Formula, Method, E_form [eV per atom]
filled skutterudite BaPt4Ge12, r2SCAN meta-GGA, -0.37